Simulation summary

Q: What does r2SCAN on r2SCAN+rVV10 geometries give for a surface Ga atom (bonded to 3 As, and to C of the adsorbate; 0.2 Å below the adsorbate-free surface's top heavy atom) beside intact adsorbed AlEt3 on clean (110)-oriented GaAs surface (coverage 0.74 per nm²) (remark: partly dissociated, with a bond stretched by over 18%)?
A: The Ga Bader charge (ground state) is 0.83 e and the QTAIM charge of Ga in the presence of the core hole, including the hole's charge is 0.79 e.

Task: estimate the RPBE//rev-vdW-DF2 result for the reaction Ru(cod)(CO)3* → Ru(cod)(CO)2* + CO* on Ru(0001) precovered with 7.5 O per nm² (1.59 nm² cell, cod: 1,5-cyclooctadiene) (remark: a ligand is bound by another atom than usual; the barrier may be far too high, as the path may not begin at the reactant's lowest pose).
Answer: activation energy from the adsorbed reactant 0.36 eV

Q: What does HSE give for an O vacancy near the interface of monoclinic ZrO2(001) on amorphous SiO2 (2.6 Å into the monoclinic ZrO2 from interface 2, at a site bonded to 4 Zr) (remark: one site in one model; this method missed its lab check)?
A: The a_iso (91Zr, atom with the most spin, q = +1) is -14.5 MHz.

Q: What does ωB97M-V//r2SCAN+rVV10 give for BCl3 adsorbed on β-Si3N4(0001) with 6.0 Cl and 6.0 NH per nm² (coverage 0.67 per nm², intact) (remark: not checked against measurements)?
A: The electronic adsorption energy ΔE_ads, exothermic negative is -0.32 eV.

Q: What does HSE give for Se on O's site in monoclinic ZrO2 (P21/c) (charge +1, spin 1/2, on the O site with 3 Zr at a mean 2.09 Å, about C1 symmetry, nucleus: O with 3 Zr at 2.09 to 2.18 Å, 3.04 Å from the atom with the most spin) (remark: this charge is never the stable one)?
A: The ¹⁷O A_iso is -7.00 MHz, the ¹⁷O anisotropic hfi parameter (A∥ − a)/2 is -3.91 MHz, the nuclear quadrupole coupling constant of ¹⁷O is 1.63 MHz, the η is 0.34, the Voronoi atomic spin population ρ is 0.028 electrons and the s contribution to the site's PAW-sphere spin magnetisation is 0.001 electrons.

Q: What does harmonic transition-state theory on RPBE//rev-vdW-DF2 give for the reaction CH3OH* → CH2OH* + H* on Mo(321) precovered with 6.3 Br per nm² (1.11 nm² cell) (remark: the layer rearranges into a higher form than its reference, and a lower one may exist)?
A: The log10(kf/s⁻¹) at 200 °C is 2.2, the log10(kf/s⁻¹) at 300 °C is 4.0, the log10(kf/s⁻¹) at 400 °C is 5.4 and the log10 of the reverse rate constant in s⁻¹ at 300 °C, per site at unit coverages is 6.5.

Task: estimate the PBEsol ΔSCF on r2SCAN+rVV10 geometries result for a C atom (bonded to H and 2 C; one of 3 alike) of intact adsorbed pyridine on AlN(0001), with three F for every four top Al atoms (coverage 1.00 per nm²) (remark: its lab check passed, but had no case like this; the slab has an unscreened polarization field; the slab's own field lowers the top's lines by roughly 0.55 eV against the substrate's; a bond of the surface opens).
Answer: C 1s core ionization energy (relative to the vacuum level of the surface with no adsorbate, calibrated using one experimental peak) 290.84 eV

Task: estimate the HSE result for chlorine substituting for oxygen in amorphous InGaZnO₄ with a low density of 4.75 g/cm³ (at an O site originally bonded to Zn at 2.06 Å, In at 2.07 Å, In at 2.09 Å) (remark: a learned potential made the glass; not checked against measurements; one site in one model; one of its charges may have a lower form; the ion has left its site, so it's more like an interstitial near a neutral vacancy; includes a lasting rearrangement of the glass).
Answer: transition level (−/+) below Ec 0.08 eV